We ran WC on Hf6NiGa2 in P-62m (remark: doubtful: it includes the strain energy of another functional's geometry) and found that its heat of formation is -0.4 eV/atom.